First-principles data

splitting of an adsorbed CH2C(C)C(C)CH2 molecule into 2 CH2CC adspecies on Ru(10-15) by rev-vdW-DF2 (remark: this method missed its lab check) -> activation energy (Ea) relative to the adsorbed reactant state 0.89 eV
elementary reaction Ta(NH2)Br* + H* → Ta(NH2)* + HBr* on ε-TaN(10-11) with N termination by harmonic transition-state theory on optB88-vdW//rev-vdW-DF2 (remark: the same calculation in rev-vdW-DF2 missed its lab check on barriers; probably too high; no saddle, and the path may rise further) -> log10 of the forward rate constant in s⁻¹ at 200 °C, per site at unit coverages -21.1, log10 of the forward rate constant in s⁻¹ at 300 °C, per site at unit coverages -14.8, log10 of the forward rate constant in s⁻¹ at 400 °C, per site at unit coverages -10.4, log10(k_rev/s⁻¹) at 300 °C, per site at unit coverages 9.9
sodium in place of an ruthenium atom in amorphous Ru50Ta50, mean over sites by r²SCAN (remark: not checked against measurements; a learned potential made the glass; only 2 sites gave a value) -> substitution energy with bulk Na and bulk Ru as reference states 3.22 eV
gas-phase oxidative-addition intermediate (reactants Ni(CO)3 + HI, product NiHI(CO)3), singlet, with both the old and the new bonds by ωB97X-D3(BJ) -> molar entropy at 298 K and 1 bar referenced to the isolated reactants -129.6 J/(mol K), Hirshfeld charge of the first reactant fragment 0.00 e
alpha-Al2O3, Rh at an interstitial site, net spin 0 μB at charge -1 and 1 μB at charge -2 by HSE06 (remark: the same atoms are lower as another defect; such values missed their lab check) -> reorganization energy in charge state -1, from the optimized geometry of charge state -2 1.67 eV, Huang–Rhys factor S for relaxation in charge state -1 from the geometry of charge state -2 45, effective vibrational quantum ħΩ at charge -1 along the generalized coordinate Q between charge states -1 and -2 31 meV, effective vibrational quantum ħΩ at charge -2 along the generalized coordinate Q between charge states -1 and -2 34 meV, PL FWHM (0 K, hole capture, initial charge -2) 0.64 eV
Hf-doped SnO2 (P42/mnm, 2.08% of Sn sites substituted, 5.7×10²⁰ cm⁻³), periodic array of neutral dopants, at the undoped r2SCAN lattice, no spin-orbit coupling by LAK on r2SCAN geometries (remark: not checked against measurements) -> electron–dopant scattering potential (rms matrix element × cell volume) for states 0.57 Å⁻¹ apart and 1.07 eV from the band edge 60 eV Å³
gas-phase reaction SiI(OMe)3 → SiI(OMe)2 + OMe by PBE0-D3(BJ) (remark: not checked against measurements) -> bond dissociation enthalpy at 298 K 464.5 kJ/mol, reaction entropy at 298 K and 1 bar 188 J/(mol K)
protolytic elimination of HI from MoO2I2 + CH3OH to form MoO2(CH3O)I in the gas phase by ωB97X-D3(BJ) -> entropy of activation at 298 K with respect to the free reactants (singlet channel, 1 bar standard state) -157.9 J/(mol K), ZPVE term in the enthalpy barrier for the singlet channel with respect to infinitely separated reactants -12.3 kJ/mol
sphalerite-structure GaN:(Mg,Ti) with 25 at.% Mg and 25 at.% Ti relative to all cations, stress-free, one quasi-random Ga24Mg12Ti12N48 cell by PBEsol (remark: not checked against measurements) -> lattice parameter a 4.568 Å
polar orthorhombic (Pca21) HfO2 with Y on 6.25% of the cation sites and Ta on 6.25% of the cation sites, (001) film at +2% biaxial strain, one quasi-random Hf28Y2Ta2O64 cell, single domain, axis 1 the long one and 3 along the polarization as counted from fluorite by r²SCAN (remark: not checked against measurements) -> piezoelectric strain coefficient d33,f of a clamped thin film, normal to the film plane -6.33 pm/V
amorphous In-Ga-Zn-O (In:Ga:Zn = 1:3:2), O atom (bonded to 2 Ga and 1 Zn; 2.83 Å from the defect) at an O vacancy (charge +2; the missing O was bonded to 3 Ga; nearest metals Ga at 1.7 Å, Ga at 1.9 Å, Zn at 3.1 Å, Zn at 3.3 Å and Ga at 3.4 Å) by r²SCAN (remark: not checked against measurements; a learned potential made the glass; includes a lasting rearrangement of the glass; without the cell's charged background, about 0.2 eV higher per unit of positive charge; with the core hole its sign may differ) -> initial-state O 1s core-level binding energy shift relative to the O average in the defect-free film -0.53 eV, initial-state contribution to the O 1s binding energy shift, referenced to the same atom with no defect present -0.48 eV
H2O* on the Si-terminated hexagonal MoSi2(10-11) surface by r2SCAN+rVV10//rev-vdW-DF2 (remark: the same calculation in rev-vdW-DF2 missed its lab check on binding energies) -> ΔG of adsorption at 200 °C and a pressure of 10 Pa, harmonic adsorbate model 0.60 eV, ΔG of adsorption at 300 °C and a pressure of 10 Pa, harmonic adsorbate model 0.82 eV, ΔG of adsorption at 400 °C and a pressure of 10 Pa, harmonic adsorbate model 1.04 eV